Computed values

diamond cubic Si (Fd-3m), Au on Si's site next to S on Si's site, charge 0, spin 1/2, about Cs symmetry, nucleus: Si with 4 Si at 2.35 to 2.36 Å, 5.86 Å from the atom with the most spin, mean of 2 alike; PBEsol on HSE06 geometries; Voronoi spin population of the atom 0.015 electrons
aqueous-phase [Cu(C6H5O3)(H2O)4]+, octahedral, doublet, ligand bound by 1 carbonyl O and 1 phenolic O; ligand, in any protonation state: maltolate; ωB97M-V/SMD//B3LYP-D4 with 12 explicit outer waters; combined IAO charge of all outer-sphere H2O molecules 0.21 e
C (Fd-3m), interstitial B at the 30° Shockley partial, Burgers vector 1/6⟨112⟩, line along ⟨110⟩, glide plane (111), core structure: glide set, with its core atoms paired along the line, one defect per 10.1 Å of line; r²SCAN; nearest-neighbor distance of B in bulk, q = -1 1.59 Å; Löwdin charge of B in the bulk, charge state -1 -0.04 e; Hirshfeld-projected atomic moment of boron in the bulk for defect charge -1 0.01 μ_B
bare Al(111), ordered monolayer of the sulfonic acid C12H26O3S (R-SO3H → RSO3* + ½ H2, R = dodecyl), 4.15 molecules per nm², 2 per cell; BEEF-vdW on rev-vdW-DF2 geometries (remark: this kind of calculation missed its lab check; such changes were mostly too negative; a thicker slab binds a little more weakly); WF shift vs. uncoated substrate -0.98 eV
adsorbate-free Ge(100) reconstructed p(2×2) with buckled dimers, reaction Ti(NMe2)4 → Ti(NMe2)3* + NMe2* (dissociative adsorption), A = 1.28 nm² per surface cell; r²SCAN+rVV10 (remark: this method missed its lab check on barriers; a higher saddle may lie on the way; the saddle covers only a later part of the step); apparent activation energy (TS relative to the separated reactants) -1.49 eV
hexagonal lanthanum(III) oxide, Hf substitutional on La next to a La monovacancy, charge -3, spin 1/2, about C1 symmetry, nucleus: Hf with 5 O at 1.99 to 2.13 Å, part of the defect, 4.05 Å from the atom with the most spin; DD-PBE0 on HSE06 geometries (remark: not fully relaxed; probably depends on the cell's size; the isotropic part lacks core polarization); isotropic component of the ¹⁷⁷Hf hyperfine tensor 22.6 MHz; axial part (A∥ − A_iso)/2 of the ¹⁷⁷Hf hyperfine tensor 0.18 MHz
clean In0.5Ga0.5As(110) slab, surface Ga atom (bonded to 3 As, and to O of the adsorbate; 0.6 Å below the adsorbate-free surface's top heavy atom) beside intact adsorbed H2O2, coverage 0.69 × 10¹⁴ cm⁻²; r²SCAN ΔSCF on r²SCAN+rVV10 geometries (remark: its lab check passed, but had no case like this; the alloy is an ordered stand-in; its calibration, in a metal, may not carry over; at best metastable, as a reacted form is lower); binding energy Eb of the gallium 2p3/2 level with respect to the vacuum level of the surface without adsorbates (calibrated to one measured line) 1121.94 eV
thermal ALD of ZrAl3 on Al-terminated D023-ZrAl3(110) from ZrCpCl3, then Al(CH3)3, then H2, doses: 10 Pa for 2 s then 100 Pa for 10 s then 100 Pa for 10 s, with 5 s purges; a mean-field microkinetic model on RPBE//rev-vdW-DF2 (worse than guessing on published processes) (remark: this model missed its lab check; the model has no sink for the precursor's carbon, so any that stays limits growth; no growth of ZrAl3, with solid ZrC favoured; that may be false, as this functional puts deposition too far uphill; not yet steady); net growth per cycle (GPC) of Al at 200 °C 0.00 atoms/nm²; net growth per cycle (GPC) of Zr at 200 °C 0.00 atoms/nm²
hydroxylated anatase TiO2(001) at a terminal OH coverage of 4.7 nm⁻², C atom (in C8H19O3Ti; bonded to O and 3 C; one of 2 alike) of the adsorbed product of the step O-Ti(OtBu)3* + H2O → O-Ti(OH)(OtBu)2* + tBuOH (earlier: Ti(OtBu)4 binds at O-H and loses OtBu as tBuOH), coverage 0.78 × 10¹⁴ cm⁻²; PBEsol ΔSCF on r²SCAN+rVV10 geometries (remark: its lab check passed, but had no case like this; the real surface's full reconstruction is left out; the product may have lower forms); binding energy Eb of the carbon 1s level with respect to the vacuum level of the surface without adsorbates (calibrated to one measured line) 291.97 eV
gaseous GeI3, name: triiodogermyl radical; binary-encounter-Bethe (BEB) theory on G0W0 levels//ωB97X-D3(BJ) (remark: this method missed its lab check); maximum total ionisation cross section by electron impact 20.6 Å²
the reaction SiH2I2* → SiH2I* + I* on Co/Si-terminated CoSi(100) precovered with 3.2 Me-amd per nm², 1.56 nm² cell, Me-amd: N,N'-dimethylacetamidinate; RPBE//rev-vdW-DF2 (remark: the layer has a lower arrangement that the search missed; the saddle has no imaginary mode on a rigid slab; the saddle is mainly another motion than the bond's breaking; it binds differently on the clean surface; the clean surface's cell may differ in width); change in transition-state energy from the clean surface, with both energies relative to the gas 2.93 eV
initially bare α-quartz SiO2(0001), closed by siloxane bridges, after adsorbing 7.0 HBr per nm², removal of one surface atom as H2O(g), 1.44 nm² cell; RPBE//r²SCAN+rVV10 (remark: not checked against measurements; a rebuilt layer, which a real surface needn't reach; an upper bound); removal energy of the most easily removed site found, with surface species providing any ligands 0.29 eV
slab model of the monoclinic Hf0.5Zr0.5O2 (-111) surface (P21/c, free-standing, 6 cation layers), Hf and Zr in alternate planes, with 2 H2O taken up on each face, doped with 1 Ti for Hf per 44 Å² cell, dopants in the second cation layer at the face with the higher vacuum level before doping; PBEsol on r²SCAN+rVV10 geometries (remark: not checked against measurements); dissolution energy of rutile TiO2 with displaced host cations forming monoclinic HfO2 0.299 eV per Ti
Mo (Im-3m), Cl-Cl pair (Cl on Mo's site), 108-site supercell; PBEsol on rescaled r²SCAN geometries (remark: the same calculation in r2SCAN missed its lab check on indium's pairs in Cu and Ag; the two sharing one site, which wasn't tried, may be lower); binding energy of the lowest-energy configuration found (positive = attractive) 0.778 eV
monoclinic hafnium dioxide (P21/c), Al substitutional on Hf next to a Ta substitutional on Hf, charge +1, spin 1/2, about C1 symmetry, nucleus: O with 3 Hf at 2.03 to 2.16 Å, 2.76 Å from the atom with the most spin; HSE (remark: a lower, rearranged state exists); ¹⁷O principal hyperfine coupling constant (smallest in magnitude) -1.24 MHz; ¹⁷O A-tensor eigenvalue of intermediate magnitude -1.58 MHz; largest-magnitude principal value of the ¹⁷O hyperfine tensor -22.5 MHz; A_iso^core(¹⁷O) 5.77 MHz
amorphous Ga-Zn oxide (Ga:Zn = 1:2), O atom (bonded to 1 Ga and 2 Zn at 1.88 to 1.94 Å), defect-free, quenched sample 7; r²SCAN (remark: such values missed their lab check; a learned potential made the glass; the sign means little, as η is near 1); ¹⁷O C_Q -3.17 MHz; asymmetry parameter η of the electric field gradient tensor 1